compound & symmetry & case & functional & average volume per atom [Å³ per atom] \\
\hline
tetragonal Ca1 Pt2 Sn1 Ti1 & I-4m2 & - & HISS & 20.4 \\
orthorhombic Au1 V1 & Pmma & - & PBEsol & 14.8 \\
Au2SiS3 & Cmc21 & - & HSE06+D3 & 23.3 \\
hexagonal H1 S1 Y1 & P6$_{3}$/mmc & -2% biaxial strain in the (11-20) plane & SCAN+rVV10 & 14.6 \\